Computed values

ordered Ta<sub>0.5</sub>Nb<sub>0.5</sub>As<sub>0.5</sub>P<sub>0.5</sub>(100) (space group Imm2, orthorhombic), 5.0 Å thick film; optB88-vdW; density of states within about 0.2 eV of the Fermi energy 0.717 states/eV per atom
Pt<sub>2</sub>CdSn(11-20) (space group P-6m2, hexagonal), 6.2 Å thick film; GGA-PBE (remark: doubtful); density of states within about 0.2 eV of the Fermi energy 0.412 states/eV per atom